Task: estimate the r2SCAN on HSE06 geometries result for the complex formed by an As dopant on a Si site and a Si vacancy (As(Si)–V(Si)) in 4H-carborundum (4H polytype, charge -1, spin 1, on the quasi-cubic site of Si and the quasi-cubic site of Si, about C1 symmetry, nucleus: C with 3 Si at 1.83 to 1.85 Å, 3.4 Å from the atom with the most spin) (remark: in a test radical the isotropic part was over 25% off the all-electron value).
Answer: isotropic ¹³C hyperfine coupling constant 83.1 MHz and b(¹³C) (where A∥ = a + 2b) 28.7 MHz

Q: What does DD-PBE0 on HSE06 geometries give for the N interstitial (N(i)) in diamond (carbon) (charge 0, spin 1/2, about C2v symmetry, nucleus: C with 4 C at 1.52 to 1.55 Å, 2.47 Å from the atom with the most spin, mean of 2 alike)?
A: The isotropic ¹³C hyperfine coupling constant is 10.6 MHz, the b(¹³C) (where A∥ = a + 2b) is 1.13 MHz and the net spin within the atom's Voronoi cell is 0.003 electrons.